formula & space group & system & method & remark & result \\
\hline
2H-YCuO2 & P63/mmc & at 3 GPa & r²SCAN+rVV10 & doubtful & hole mass (harmonic mean over directions) 4.517 m_e \\
Zr2GeSiO8 & P3 & +1.5% uniaxial strain along [11-20] & DFT-PBEsol & - & hole mass (harmonic mean over directions) 2.268 m_e; energy relative to the unstrained cell 0.657 meV/atom; uniaxial stress, positive in tension 0.701 GPa \\